[PBEsol] CdTiN2 [Pna2_1, orthorhombic] (remark: doubtful: two programs disagree under PBEsol): me* = 1.65 m_e
[r2SCAN] Ta2Ir5Mn [Amm2, orthorhombic]: density of states N(E) averaged over approximately EF ± 0.2 eV = 0.428 states/eV per atom, spin polarization ratio near the Fermi energy = 4.45 %, maximum atom-resolved spin moment = 3.334 μB
[WC] LuPt2Al2 [P4/nmm, tetragonal], uniaxially strained by +2% along [110]: density of states N(E) averaged over approximately EF ± 0.2 eV = 0.493 states/eV per atom
[r2SCAN] BaCoO2 [Cmme, orthorhombic]: magnetic moment = 0.00 Bohr magnetons per atom
[mBJ] ScB4N5 [I-4, tetragonal] (remark: doubtful): me* = 1.76 m_e
[r2SCAN+SOC] CaIrGeSn [Cmc2_1, orthorhombic], at a pressure of 2 GPa: density of states N(E) averaged over approximately EF ± 0.2 eV = 0.346 states/eV per atom
[HSE06] Fe6PtPd [C2/m], C2/m order: density of states N(E) averaged over approximately EF ± 0.4 eV = 0.357 states/eV per atom, spin polarization ratio near the Fermi energy = -56.80 %, maximum atom-resolved spin moment = 3.256 μB
[HSE06] RhPdAs [P4/nmm]: heat of formation = -0.70 eV per atom
[PBEsol+DMFT] Zr5Mo [Cmmm, orthorhombic], at a pressure of 16 GPa: calculated electronic band gap = 0.00 eV
[r2SCAN] Ti7CoCu8 [Pmm2], -1.5% uniaxial strain along [001]: first-shell Co bond distance (max.) = 3.117 angstrom, average transverse strain = 0.585 %
[PBEsol] Be6CdHgS8 [F-43m, cubic]: volume = 16.6 Å³/atom
[LDA] Pb3SnMgTe5 [R3m], -1% uniaxial strain along [11-20]: me* = 0.18 m_e
[HSE06] IrCo5Ag2 [Amm2, orthorhombic]: calculated electronic band gap = 0.00 eV
[r2SCAN+rVV10] C22H24O4 [P-1, triclinic] (remark: doubtful: the cell isn't fully relaxed): me* = 3.45 m_e
[r2SCAN] IrIn4 [Im-3m, cubic], using the FeIn4 cell parameters: average nearest-neighbour interatomic distance = 2.634 angstrom, mean Ir-site bond distance (CN = 8) = 2.634 angstrom
[mBEEF] TlIBr6 [R-3m, rhombohedral]: volume = 41.3 Å³/atom
[r2SCAN] MoCoPt2 [Pmm2], spins up-down-up-down: density of states N(E) averaged over approximately EF ± 0.4 eV = 0.662 states/eV per atom, maximum atom-resolved spin moment = 2.168 μB
[rMS-RPBEl] TaMn2Ga [P4/mmm, tetragonal], ε_biax = +1.2% in the (001) plane: calculated electronic band gap = 0.00 eV
[HSE06] Ta2MoMn [Fm-3m, cubic]: density of states N(E) averaged over approximately EF ± 0.2 eV = 0.640 states/eV per atom, ⟨vF⟩ = 5.381 10⁵ m/s
[HSE06] Mn4Bi3 [C2/m, monoclinic]: magnetic moment = 2.25 Bohr magnetons per atom
[r2SCAN+SOC] Sc5Ge3 [P6_3/mcm, hexagonal], ε_biax = +1.5% in the (0001) plane: strain energy per atom = 6.740 meV per atom, average in-plane stress (tensile positive) = 3.461 GPa
[OFR2] MoPd [Pm-3m]: volume = 15.2 Å³/atom
[TASK] Mg2Cd3S4Se [I-4m2, tetragonal]: me* = 0.29 m_e
[PET-OMat-S (machine-learned potential)] Al4ZrTi2O12 [R-3, rhombohedral], uniaxially strained by -1.5% along [11-20]: strain energy per atom = 1.980 meV per atom, uniaxial stress (tension positive) = -4.177 GPa
[r2SCAN] Ti5Al4 [P63/mcm]: density of states N(E) averaged over approximately EF ± 0.4 eV = 0.777 states/eV per atom
[PBEsol] KVCl6 [F-43m, cubic]: volume = 27.4 Å³/atom
[r2SCAN+SOC] CaMnF6 [R-3, rhombohedral]: maximum atom-resolved spin moment = 2.767 μB, maximum absolute local orbital moment = 0.018 μB
[PBEsol] SrB6 [Pm-3m, cubic]: vL (polycrystal) = 9.284 km s⁻¹, polycrystalline shear wave velocity = 5.658 km s⁻¹, Debye temperature ΘD from the average sound velocity = 853.0 K [measured: Debye temperature 889 K]
[PET-OMAD-S (machine-learned potential)] AuSnSb [P-43m, cubic]: volume = 25.4 Å³/atom
[MS0] MgBeGe2P4 [I-4, tetragonal] (remark: doubtful): me* = 0.28 m_e
[HSE06] Co6NiTa2Ti2 [P3m1, trigonal]: calculated electronic band gap = 0.00 eV
[vdW-DF-cx] Ta3NbC5 [Cm, monoclinic] (remark: doubtful: it includes the strain energy of another functional's geometry): heat of formation = -0.19 eV per atom